First-principles data

r²SCAN+rVV10 predicts that sulfur [C222$_{1}$, orthorhombic] has an effective mass of holes in the a direction of 0.62 mₑ, a c-axis hole mass m$_{h}$,c of 0.99 mₑ and a m*$_{h}$,b of 2.2 mₑ. r²SCAN+U gives natrochalcite-type NaNi$_{2}$Mo$_{2}$O$_{10}$H$_{3}$ a m*$_{h}$,b of 1.4 mₑ and an effective hole mass along a direction tilted 8° from the normal to the b–c plane of 18 mₑ.